Calculations on neutral H at an interstitial site in Ca₂Rh₃CuSb₄ (P-4m2) (supercell of 30 atoms) with rev-vdW-DF2 yield a density of states within about 0.4 eV of the Fermi level of 0.527 states/eV per atom.

With HSE06, we obtain for a (010)-oriented surface of HfPdSb (Pnma) (8.7 Å slab) a calculated band gap of 0.00 eV.

With HSE12s, we obtain for a (10-10)-oriented surface of NbMo₆ (R-3) (6.8 Å slab) a calculated band gap of 0.00 eV.

With r2SCAN, we obtain for AlIn₄NAs₃Sb (Cm) a formation energy of -0.22 eV/atom.